DFT results

monoclinic Hg$_{3}$ZrS$_{2}$Cl$_{6}$ (space group P2$_{1}$/c, no. 14) by a calculation of effective masses (r2SCAN on HSE06+D3's structure, without spin-orbit coupling) → average effective mass of holes 3.35 mₑ, m*$_{DOS}$,e 2.12 mₑ, electron effective mass in the lightest direction 1.06 mₑ, largest principal value of the conduction-band effective mass tensor 1.63 mₑ, vertical energy gap from the conduction band edge to the next band up 0.00 eV, density of states effective mass of holes m$_{dh}$ 4.75 mₑ